Crystal & System & Theory & Remark & Reaction barrier from the adsorbed state [eV] & ΔE‡ relative to the separated reactants [eV] \\
\hline
bare TiN(100) slab & reaction RuCpEt(CO)2 → Ru(C5H5)(CO)2* + Et* (RuCpEt(CO)2 = dicarbonyl(cyclopentadienyl)(ethyl)ruthenium), slab cell with a surface area of 1.16 nm² & optB88-vdW//r2SCAN+rVV10 & r2SCAN+rVV10 missed its lab check on barriers; a structure isn't fully relaxed & 1.23 & -0.29 \\